Simulation summary

A neutral nitrogen interstitial defect (N_i) in tetragonal CaAg2Ga2 in P4/nmm (periodic cell with 30 atoms) was studied in r2SCAN, where its density of states N(E) averaged over approximately EF ± 0.4 eV equals 0.372 states/eV per atom.

A neutral vacancy on the gold sublattice (V_Au) in rhombohedral Ti3Rh4Au in R-3m (periodic cell with 32 atoms) was studied in HSE06, where its density of states N(E) averaged over approximately EF ± 0.4 eV equals 0.432 states/eV per atom.